Simulation summary

r2SCAN predicts that In2Te [Fmm2] (+5.4% shear strain between [100] and [010]) has a mean nearest-neighbour distance of 3.081 Å and a distance from indium to the closest atom in its first coordination shell of 3.081 Å.
r2SCAN predicts that ZrFePb2O6 [Fm-3m, #225] (keeping the TiFePb2O6 lattice) has a mean nearest-neighbour distance of 2.055 Å and a mean bond length between the Zr site and its 6 nearest neighbours of 2.054 Å.
r2SCAN predicts that Ti2Sn [P63/mmc, #194] ((10-10) biaxial strain, ε∥ = +2.4%, ε⊥ = 0) has a mean nearest-neighbour distance of 2.795 Å, a distance from tin to the closest atom in its first coordination shell of 2.754 Å and a maximum distance from Sn to its first-shell neighbors of 3.131 Å.
r2SCAN+D3(BJ) gives WMo2TiSe8 [P3m1, #156] (ε = +3.6% along [11-20], all other strain components zero) a mean nearest-neighbour distance of 2.533 Å, a distance from molybdenum to the closest atom in its first coordination shell of 2.530 Å and a maximum distance from Mo to its first-shell neighbors of 2.557 Å.
r2SCAN predicts that Hf6CrSn2 [P-62m, #189] ((10-10) biaxial strain, ε∥ = +3.6%, ε⊥ = 0) has a mean nearest-neighbour distance of 2.838 Å, a distance from chromium to the closest atom in its first coordination shell of 2.603 Å and a maximum distance from Cr to its first-shell neighbors of 2.668 Å.
HSE06 gives Na5CuO2Te [P4/mmm] (+3.6% shear strain between [100] and [001]) a mean nearest-neighbour distance of 2.271 Å, a distance from sodium to the closest atom in its first coordination shell of 2.358 Å and a maximum distance from Na to its first-shell neighbors of 2.419 Å.
r2SCAN gives InAl3AsPSb2 [I212121, #24] (keeping the InGa3AsPSb2 lattice) a mean nearest-neighbour distance of 2.529 Å and a mean bond length between the Al site and its 4 nearest neighbours of 2.578 Å.
PBEsol gives CoInRu4 [Pm] (on the lattice of CoInNi4) a mean nearest-neighbour distance of 2.453 Å and a mean bond length between the Ru site and its 12 nearest neighbours of 2.567 Å.
PBEsol predicts that NbFeBC [P4/nmm, #129] (keeping the HfFeBC lattice) has a mean nearest-neighbour distance of 1.846 Å and a mean bond length between the Nb site and its 5 nearest neighbours of 2.312 Å.
PBEsol gives RhAl5Ir3 [Imm2, #44] (keeping the RhCo5Ir3 lattice) a mean nearest-neighbour distance of 2.437 Å and a mean bond length between the Al site and its 12 nearest neighbours of 2.565 Å.
PBEsol predicts that ErCu2As2 [P-3m1, #164] (keeping the UCu2As2 lattice) has a mean nearest-neighbour distance of 2.494 Å and a mean bond length between the Er site and its 6 nearest neighbours of 2.862 Å.
r2SCAN+D3(BJ) predicts that GaSb2Se [R3m, #160] (shear strain of +1.8% between the [0001] and [11-20] directions) has a mean nearest-neighbour distance of 2.701 Å, a distance from gallium to the closest atom in its first coordination shell of 2.559 Å and a maximum distance from Ga to its first-shell neighbors of 2.560 Å.
r2SCAN gives Hf3Ti2In3 [Immm, #71] (shear strain of +1.2% between the [001] and [100] directions) a mean nearest-neighbour distance of 2.965 Å, a distance from hafnium to the closest atom in its first coordination shell of 2.996 Å and a maximum distance from Hf to its first-shell neighbors of 3.222 Å.
r2SCAN gives PbSn2Se3 [Immm, #71] ((001) biaxial strain, ε∥ = +2.25%, ε⊥ = 0) a mean nearest-neighbour distance of 3.049 Å, a distance from selenium to the closest atom in its first coordination shell of 3.032 Å and a maximum distance from Se to its first-shell neighbors of 3.112 Å.
r2SCAN gives Zr2HfPdSi4 [Pm] (+3.6% uniaxial strain along [100], other dimensions held) a mean nearest-neighbour distance of 2.555 Å, a distance from zirconium to the closest atom in its first coordination shell of 2.736 Å and a maximum distance from Zr to its first-shell neighbors of 3.063 Å.
r2SCAN+D3(BJ) gives Ti2NbS3Te3 [P3m1, #156] (keeping the Hf2NbS3Te3 lattice) a mean nearest-neighbour distance of 2.622 Å and a mean bond length between the Ti site and its 6 nearest neighbours of 2.624 Å.